{"compound": "gaseous Ni(CO)2(NCMe)⁺", "system": "doublet, rearranged, cation of: (acetonitrile)dicarbonylnickel", "method": "ωB97X-D3(BJ)", "shortest Ni-C distance [Å]": 1.916, "Ni-N distance [Å]": 1.942}